Al2Ga4N5P (P3m1, trigonal), V_Al^{×} (next to 1 N), 36-atom cell
functional: r²SCAN+SOC
density of states within about 0.4 eV of the Fermi energy: 0.051 states/eV per atom

ordered Sn0.5Ge0.5Bi2Te4 (C2/m, monoclinic), atomically thin sheet, 1 layer
functional: HSE06@PBE
E_vac − E_VBM: 5.1 eV

platinum ditelluride, P_Te in a sheet, 7.14% P
functional: HSE
remark: doubtful
E_vac − E_CBM: 4.4 eV

AgO (P42/mmc), Li substituting for Ag, 6.25% Li
functional: GGA-PBEsol
unit-cell parameter a: 3.196 angstrom
lattice parameter c: 5.466 angstrom
average distance from the dopant site to its 4 nearest neighbors: 2.054 angstrom
atomic volume change ΔΩ/Ω0: -2.103 %

NiAs-type CuSn, (10-10) face, 14.6 Å film
functional: PET-OMat-S (machine-learned potential)
surface energy σ: 0.7 J m-2

zirconium oxide (Pca21, orthorhombic), V_Zr^{×}, 24-atom cell, O-rich
functional: MACE-MPA-0 (machine-learned potential)
formation energy E_f: 4.5 eV

AlGaS3 (Cm, monoclinic)
functional: GW (G0W0 from PBEsol)
calculated Eg: 2.4 eV

B3 beryllium selenide
functional: GGA-PBEsol
unit-cell parameter a: 5.142 angstrom
experiment: a = 5.139 Å (sphalerite, 298 K)

Ti4CN3 (Pmmm, orthorhombic), V_Ti^{×} (site 1 of 3), 32-atom cell
functional: DFT-LDA
density of states within about 0.4 eV of the Fermi energy: 0.302 states/eV per atom

ZnCuSe2 (R3m, rhombohedral), P_Se (next to 3 Cu and 1 Zn), 25% P
functional: optB88-vdW
density of states within about 0.4 eV of the Fermi energy: 0.571 states/eV per atom

Sc4Se3Te3 (P1)
functional: GGA-PBEsol
unit-cell parameter a: 6.676 angstrom
unit cell dimension b: 6.676 angstrom
lattice parameter c: 6.953 angstrom

MoW2S4Se2 (Cm, monoclinic)
functional: rev-vdW-DF2
hole eff. mass (directional harmonic avg.): 0.682 m₀

Al2BiLaO6 (P4/mmm, tetragonal)
functional: TPSS
remark: doubtful
me*: 0.46 m₀

elemental gallium (Cmce, orthorhombic)
functional: MS2
density of states within about 0.2 eV of the Fermi energy: 0.217 states/eV per atom

Al2InP2As (P3m1, trigonal)
functional: GGA-PBEsol
frequency of the lowest Γ-point optical mode (negative values denote imaginary frequencies): 57.89 cm⁻¹

Ru3LaGe2 (P6/mmm, hexagonal)
functional: DFT-LDA
mean atomic volume: 17 Å³/atom

low cristobalite (silicon dioxide), O_i^{×}, 24-atom cell, Si-rich
functional: PET-OMat-S (machine-learned potential)
formation energy E_f: 6.1 eV

Pt2SSeTe2 (Pm), neutral S vacancy, 24-atom cell
functional: r²SCAN
density of states within about 0.4 eV of the Fermi energy: 0.337 states/eV per atom

FeB-type titanium monosilicide (Pnma, orthorhombic), (100) face, 9.7 Å film
functional: GGA-PBE
density of states within about 0.2 eV of the Fermi energy: 0.561 states/eV per atom

TiHfCN (P4/mmm), neutral Hf vacancy, under -1% of biaxial strain in the (001) plane (on the ordered crystal's own axes), 32-atom cell
functional: LAK
density of states within about 0.4 eV of the Fermi energy: 0.191 states/eV per atom

gamma-indium(II) selenide, S_Se (site 1 of 2), 1 in 14
functional: PBE+D3(BJ)
unit-cell parameter a: 4.026 angstrom
lattice parameter c: 24.86 angstrom
average distance from the dopant site to its 3 nearest neighbors: 2.550 angstrom
atomic volume change ΔΩ/Ω0: -0.707 %

Cd3Hg2Se5 (I-4m2)
functional: GGA-PBEsol
mean atomic volume: 29 Å³/atom

Ti4HgPbC2 (P-6m2), neutral Ti vacancy (site 2 of 2), 32-atom cell, from the pure elements
functional: AM05
remark: doubtful: it includes the strain energy of another functional's geometry
formation energy E_f: 4.7 eV

Sn2GeC2Si7 (Cm)
functional: GGA-PBE
mass density: 3.800 g/cm^3
avg. NN distance rNN: 2.145 angstrom
unit-cell parameter a: 12.70 angstrom
unit cell dimension b: 3.743 angstrom
lattice parameter c: 10.80 angstrom
conventional-cell β: 115.4 °

half-Heusler MnIrSb
functional: GGA-PBEsol
density of states within about 0.4 eV of the Fermi energy: 0.466 states/eV per atom
electron spin polarization in an energy window around EF: 45.55 %
maximum local spin moment: 3.224 Bohr magnetons

AlBP2, sheet
functional: PBE+D3
remark: doubtful: the cell and its end members may not have kept one structure
enthalpy of mixing from the two-dimensional end members BP and AlP of the same structure type: 188.9 meV per atom

MgZnO2 (P4/mmm)
functional: DFT-LDA
calculated Eg: 1.9 eV
experiment: Mg0.5Zn0.5O (alloy): band gap = 4.5 eV (film)

ordered LiTa0.5Nb0.5O3 (R3, rhombohedral), Mo_Ta, 1 in 4
functional: GGA-PBEsol
substitution energy: 3.8 eV

Ac3La, (111)-oriented film, about 9 Å thick, with Ag for the outermost Ac
functional: GGA-PBEsol
avg. NN distance rNN: 3.190 angstrom
vertical height h between the lowest and highest atoms: 5.572 angstrom
distance from a substituent to the closest unsubstituted atom of the slab: 2.978 angstrom

C11b tungsten silicide, (001) face, 15.6 Å film
functional: GGA-PBEsol
surface energy σ: 2.8 J m-2

ordered Ba0.5Sr0.5Ag2O2 (I-4m2, tetragonal)
functional: GGA-PBEsol
me*: 0.54 m₀

ordered Hf0.5Zr0.5N (P4/mmm, tetragonal), V_N^{×} (next to 4 Hf and 2 Zr), under +1% of biaxial strain in the (001) plane, 32-atom cell, from the pure elements
functional: GGA-PBEsol
remark: doubtful
formation energy E_f: 3.4 eV